According to DFT (r2SCAN), Sn3Ba2O8 [R-3m] has a rigidity modulus of 41 GPa and a Young's modulus of elasticity of 109 GPa.
At the DFT (r2SCAN) level, Ge3AsO8 [Immm] shows a mean atomic volume of 10 Å³ per atom.
According to hybrid DFT (HSE06), GaAuO2 [R-3m] has a net spin moment of 0.0 μ_B/atom.
At the r²SCAN+rVV10 level, BaLiP [P63/mmc] shows a mean atomic volume of 25 Å³ per atom.